DFT results

Pb2ZrTiO6 (Cc) was studied in r²SCAN, where its lead 6s occupation number per atom equals 1.8, its barycentre of the filled part of the Pb 6s band referenced to the valence band edge Ev equals -5.49 eV, its lead 6p occupation number per atom equals 0.9, its barycentre of the filled part of the Pb 6p band referenced to the valence band edge Ev equals -3.09 eV, its zirconium 4d occupation number per atom equals 1.8 and its barycentre of the filled part of the Zr 4d band referenced to the valence band edge Ev equals -3.44 eV.
Cu₆TaNbS₈ (P-4m2, #115) was studied in r²SCAN, where its copper 3d occupation number per atom equals 9.7, its barycentre of the filled part of the Cu 3d band referenced to the valence band edge Ev equals -2.09 eV, its tantalum 5d occupation number per atom equals 4.0, its niobium 4d occupation number per atom equals 4.2, its sulfur 3p occupation number per atom equals 4.6 and its barycentre of the filled part of the S 3p band referenced to the valence band edge Ev equals -3.53 eV.
Within r²SCAN, Ti2C (R-3m) is found to have a titanium 3d occupation number per atom of 2.8, an occupied Ti 3d band center relative to the Fermi level of -2.15 eV, a carbon 2p occupation number per atom of 3.4 and an occupied C 2p band center relative to the Fermi level of -3.67 eV.
Within r²SCAN+rVV10, UOBr₄ (I4/m, #87) is found to have a uranium 6d occupation number per atom of 1.9, a barycentre of the filled part of the U 6d band referenced to the valence band edge Ev of -2.86 eV, a uranium 5f occupation number per atom of 2.6, a barycentre of the filled part of the U 5f band referenced to the valence band edge Ev of -1.72 eV, an oxygen 2p occupation number per atom of 4.3 and a barycentre of the filled part of the O 2p band referenced to the valence band edge Ev of -3.78 eV.
Li₈PbO₆ (R-3, #148) was studied in r²SCAN, where its lead 6s occupation number per atom equals 0.9, its barycentre of the filled part of the Pb 6s band referenced to the valence band edge Ev equals -6.37 eV, its lead 6p occupation number per atom equals 1.0, its barycentre of the filled part of the Pb 6p band referenced to the valence band edge Ev equals -2.87 eV, its oxygen 2p occupation number per atom equals 5.3 and its barycentre of the filled part of the O 2p band referenced to the valence band edge Ev equals -1.21 eV.
Within r²SCAN+rVV10, Sr₂SnBiP (P2₁/m, #11) is found to have a tin 5s occupation number per atom of 1.6, a barycentre of the filled part of the Sn 5s band referenced to the valence band edge Ev of -7.10 eV, a tin 5p occupation number per atom of 2.8, a bismuth 6s occupation number per atom of 1.8, a barycentre of the filled part of the Bi 6s band referenced to the valence band edge Ev of -10.62 eV and a bismuth 6p occupation number per atom of 3.9.
Within r²SCAN, Fe₂TiGa (Fm-3m, #225) is found to have an iron 3d occupation number per atom of 6.7, an occupied Fe 3d band center relative to the Fermi level of -2.65 eV, a titanium 3d occupation number per atom of 3.0, an occupied Ti 3d band center relative to the Fermi level of -2.00 eV, a gallium 4s occupation number per atom of 1.2 and an occupied Ga 4s band center relative to the Fermi level of -7.55 eV.
La₂YAlO (P4/mmm, #123) was studied in r²SCAN, where its lanthanum 5d occupation number per atom equals 2.1, its occupied La 5d band center relative to the Fermi level equals -1.83 eV, its lanthanum 4f occupation number per atom equals 0.1, its occupied La 4f band center relative to the Fermi level equals -2.24 eV, its yttrium 4d occupation number per atom equals 1.8 and its occupied Y 4d band center relative to the Fermi level equals -1.87 eV.
Within r²SCAN, MnNiCuGa (F-43m) is found to have a manganese 3d occupation number per atom of 5.6, an occupied Mn 3d band center relative to the Fermi level of -3.02 eV, a nickel 3d occupation number per atom of 8.9, an occupied Ni 3d band center relative to the Fermi level of -2.02 eV, a copper 3d occupation number per atom of 9.7 and an occupied Cu 3d band center relative to the Fermi level of -3.68 eV.
KAc₂RuO₅ (P4/mbm, #127) was studied in r²SCAN, where its ruthenium 4d occupation number per atom equals 6.0, its barycentre of the filled part of the Ru 4d band referenced to the valence band edge Ev equals -2.68 eV, its oxygen 2p occupation number per atom equals 4.8 and its barycentre of the filled part of the O 2p band referenced to the valence band edge Ev equals -2.57 eV.
Within r²SCAN, ScNiZn (Pnma, #62) is found to have a scandium 3d occupation number per atom of 2.0, an occupied Sc 3d band center relative to the Fermi level of -2.06 eV, a nickel 3d occupation number per atom of 9.0, an occupied Ni 3d band center relative to the Fermi level of -2.00 eV, a zinc 3d occupation number per atom of 9.9 and an occupied Zn 3d band center relative to the Fermi level of -7.33 eV.
Sr₅Mg₄Ga₄ (I4/m, #87) was studied in r²SCAN, where its gallium 4s occupation number per atom equals 1.7, its occupied Ga 4s band center relative to the Fermi level equals -5.80 eV, its gallium 4p occupation number per atom equals 3.5 and its occupied Ga 4p band center relative to the Fermi level equals -1.25 eV.
Within r²SCAN+U, NiGe(BO₃)₂ (R-3, #148) is found to have a nickel 3d occupation number per atom of 8.2, a barycentre of the filled part of the Ni 3d band referenced to the valence band edge Ev of -2.18 eV, a germanium 4s occupation number per atom of 0.6, a barycentre of the filled part of the Ge 4s band referenced to the valence band edge Ev of -8.75 eV, a germanium 4p occupation number per atom of 1.0 and a barycentre of the filled part of the Ge 4p band referenced to the valence band edge Ev of -5.71 eV.
Na₅TlBr₆ (C2/m, #12) was studied in r²SCAN+rVV10, where its thallium 6s occupation number per atom equals 1.9, its barycentre of the filled part of the Tl 6s band referenced to the valence band edge Ev equals -3.31 eV, its thallium 6p occupation number per atom equals 0.9, its bromine 4p occupation number per atom equals 5.7 and its barycentre of the filled part of the Br 4p band referenced to the valence band edge Ev equals -1.80 eV.
CuSc₂Se₄ (Fd-3m, #227) was studied in r²SCAN, where its copper 3d occupation number per atom equals 9.6, its occupied Cu 3d band center relative to the Fermi level equals -1.78 eV, its scandium 3d occupation number per atom equals 1.6, its selenium 4p occupation number per atom equals 4.7 and its occupied Se 4p band center relative to the Fermi level equals -2.24 eV.
Y3ScSb4 (Cmmm) was studied in r²SCAN+rVV10, where its yttrium 4d occupation number per atom equals 2.0, its scandium 3d occupation number per atom equals 1.7, its occupied Sc 3d band center relative to the Fermi level equals -2.05 eV, its antimony 5s occupation number per atom equals 1.5, its occupied Sb 5s band center relative to the Fermi level equals -9.17 eV and its antimony 5p occupation number per atom equals 3.9.